Calculated properties

| Formula | Symmetry | System | Method | Remark | Lattice thermal conductivity at 200 K [W/(m K)] | Lattice thermal conductivity at 400 K [W/(m K)] | Lattice thermal conductivity at 600 K [W/(m K)] |
|---|---|---|---|---|---|---|---|
| zinc blende GaP | - | Ru incorporated on the Ga sublattice, charge +1, no free-carrier scattering, 1e20 defects/cm³ | r²SCAN + T-matrix and Boltzmann transport | this method missed its lab check on dopants that give free carriers; the defect's scattering is probably a little low | 123 | 59.3 | 37.6 |
| bixbyite In2O3 | Ia-3, no. 206 | Sc incorporated on the In sublattice, C2-symmetric In site, charge +2, no free-carrier scattering, 1e20 defects/cm³ | HSE06 (partly with r²SCAN force constants) + T-matrix and Boltzmann transport | the same calculation in r2SCAN missed its lab check on dopants that give free carriers; the defect's scattering is probably a little low | 18.3 | 8.50 | 5.85 |
| ZnTe | F-43m | Mg on Zn's site, neutral, 1e20 defects/cm³ | HSE06 (partly with r²SCAN force constants) + T-matrix and Boltzmann transport | the same calculation in r2SCAN missed its lab check; the change in the bonds probably reaches beyond the atoms calculated | 24.7 | 11.6 | 7.09 |
| 4H-SiC | - | As at an interstitial site, 4H polytype, neutral, 1 unpaired electron, 1e20 defects/cm³, averaged over directions | r²SCAN + T-matrix and Boltzmann transport | this method missed its lab check; leaves out scattering by the defect's spin or reorientation | 227 | 107 | 75.0 |